Simulation summary

formula & space group & system & method & result \\
\hline
tetragonal SrLa$_2$Se$_2$F$_4$ & I4/mmm & on the lattice of SrLa2S2F4 & DFT-HSE06 & mean nearest-neighbour (NN) spacing 2.606 Å; ⟨d$_{NN}$⟩ (Se site, 9-fold coordination) 3.114 Å \\
Zr2SSeTe2 & P3m1 & - & rVV10 & min. optical phonon freq. at Γ (imag. as negative) 23.87 cm-1 \\
PdNiTe4 & P2/m & +2.25% shear strain between [001] and [010] & HSE06+D3(BJ) & calculated bandgap energy 0.00 eV \\
tetragonal MgCdTe$_2$ & P4/mmm & - & vdW-DF3-opt2 & mean density of states in a window of roughly ±0.2 eV centred on E$_F$ 0.349 states/eV per atom; mean Fermi speed 3.963 10⁵ m/s \\
GaAl5SbAs5 & P3m1 & -1.5% biaxial strain in the (0001) plane & SevenNet-0 (machine-learned potential) & strain energy E$_s$ 4.260 meV/atom; average in-plane stress (tensile positive) -1.887 GPa \\
monoclinic ScGaIn$_2$S$_6$ & Pm & - & DFT-PBEsol & average volume per atom 23.9 Å3/atom \\
orthorhombic LaMn$_2$Ge$_2$N & Cmmm & -2% biaxial strain in the (001) plane & PBEsol+DMFT & largest long-lived d-shell local moment in the paramagnetic state 2.140 Bohr magnetons; largest instantaneous d-shell magnetic moment 2.698 Bohr magnetons \\
cubic TiNiCoAl & F$\bar{4}$3m & - & DFT-PBEsol & formation energy -0.61 eV per atom \\